ThMo₂Tc₃O₁₄ in R3̄m, rhombohedral
functional: r²SCAN+U
modulus of rigidity: 44 GPa
modulus of elasticity: 117 GPa

Ni₂GeTe₅ in Pm, monoclinic
functional: r²SCAN+rVV10
mass density: 7.13 g/cm3
energy relative to competing phases: 36 meV/atom
cohesive energy: 3.47 eV/atom
Fermi-level density of states: 0.46 per eV per atom

In₅BiSe in P1, triclinic
functional: r²SCAN+rVV10
cell volume per atom: 29 Å3/atom

Ta₅Ga₂P in I4/mcm, tetragonal
functional: the RPA on formation and cohesion (on r²SCAN's orbitals)
compound formation energy from RPA total energies: -0.43 eV/atom
RPA atomization energy per atom: 6.57 eV/atom

SrFe2O3(OH)2·9H2O in P-1
functional: r²SCAN+rVV10
magnetization M: 0.0 μB/atom

MgGaBi in P3m1, trigonal
functional: r²SCAN+rVV10
bulk modulus: 45 GPa

Y₂TaS₅ in P3̄, trigonal
functional: r²SCAN+rVV10
mass density: 4.65 g/cm3
energy relative to competing phases: 76 meV/atom
cohesive energy: 5.95 eV/atom
Fermi-level density of states: 0.43 per eV per atom

YVSi in Pnma, orthorhombic
functional: DFT (r2SCAN)
max. atomic moment: 2.05 Bohr magnetons
μ0M: 0.00 T
min(E_non-FM) − EFM: -214 meV per magnetic atom